formula & case & theory & remark & F 1s core-level shift (CLS) from the line of F bound to B in gas-phase BF$_3$ [eV] \\
\hline
surface-fluorinated ($\bar{1}$11)-oriented monoclinic HfO$_2$ (fluorine areal density 18.3 nm⁻²) & F atom (bonded to B; one of 2 alike) of intact adsorbed BF3, coverage = 0.76/nm2 & HSE06 ΔSCF on r²SCAN+rVV10 geometries & not checked against measurements; the surface is metastable, as it has a lower form; a bond of the surface opens & -2.05 \\